[RPBE on rescaled r2SCAN geometries] Ir (iridium) [Fm-3m], freestanding (111) thin film (t = 3.11 nm), 14 atomic layers, with 7.8 O atoms/nm² adsorbed in an ordered layer on the top face (remark: not checked against measurements): surface binding energy per adsorbed O atom with respect to ½ O2 (negative if favourable, not ZPE-corrected) = -1.32 eV
[RPBE on rescaled r2SCAN geometries] MoSi2 (moly disilicide) [I4/mmm], freestanding (110) thin film (t = 0.68 nm), 3 atomic layers, with 5.6 O atoms/nm² adsorbed in an ordered layer on the top face (remark: not checked against measurements): surface binding energy per adsorbed O atom with respect to ½ O2 (negative if favourable, not ZPE-corrected) = -2.82 eV